* alpha-cristobalite SiO2 (101) surface carrying 4.9 × 10¹⁴ single silanols/cm², band of the O-H stretch of weakly hydrogen-bonded OH bonded to Hf and Si (one mode per cell) at the reacting site after the step O-HfBr3* + H2S → O-HfBr2(SH)* + HBr (earlier: HfBr4 binds at O-H and loses Br as HBr), 1.6 nm² cell: HSE06-D3(BJ) (remark: the product may have lower forms) mean internuclear distance r of the bonds taking part in the stretch 0.969 Å
* hydroxylated (-111)-oriented monoclinic HfO2 surface with 2.3 × 10¹⁴ terminal and 2.3 × 10¹⁴ bridging OH per cm², band of the Zr-O stretch of O bonded to two Hf and Zr (mixed with the skeletal bend at Hf bonded to Cl and six O; one mode per cell) at the reacting site after the step O-H* + ZrCl4 → O-ZrCl3* + HCl, 1.3 nm² cell: PBEsol (remark: the product may have lower forms) mean internuclear distance r of the bonds taking part in the stretch 1.995 Å